Simulation summary

Formula & Symmetry & Case & Functional & Calculated Eg [eV] \\
\hline
Pb₆S₅(110) surface & C2/m & 17.6 Å film & PBEsol & 0.00 \\